Calculated properties

Crystal, Symmetry, Functional, net spin moment μ_S from a spin-orbit calculation [μB per formula unit]
AuCu₃Hf₂, No. 99, r²SCAN, 0.62